Computed values

When Zr4Ga2CN (space group P-3m1, no. 164) is calculated with PET-MAD-S 1.6 (machine-learned potential), the B0 is 130 GPa. We ran HSE06 on MgCd2Sn (space group P4/mmm) and found that its B0 is 49 GPa. We ran PET-OMat-S+D3(BJ) (machine-learned potential) on Cd4Zn3S5Te2 (space group R3m) and found that its B0 is 54 GPa. When Cd2LaS3 (space group P-3m1, no. 164) is calculated with HSE06, the B0 is 56 GPa. When Gd6TeO12 (space group R-3, no. 148) is calculated with r2SCAN, the B0 is 149 GPa. We ran PET-OMat-S (machine-learned potential) on B2CTe (space group I-42d) and found that its B0 is 163 GPa. When Ba2NbSnO6 (space group Fm-3m) is calculated with HSE06, the B0 is 142 GPa. Measurements on BaF2 (Fm-3m) find a bulk modulus of 57 GPa. We ran r2SCAN on cubic BaF2 (space group Fm-3m) (started as C2/m) and found that its B0 is 62 GPa. We ran SevenNet-l3i5 (machine-learned potential) on Y2SbO2 (space group I4/mmm) and found that its B0 is 75 GPa. When TiZnAl (space group Immm) is calculated with PBEsol, the B0 is 119 GPa. We ran SevenNet-0 (machine-learned potential) on BaCa4O5 (space group C2/m) and found that its B0 is 85 GPa. When Rb2CdFCl3 (space group Immm, no. 71) is calculated with SevenNet-l3i5 (machine-learned potential), the B0 is 21 GPa.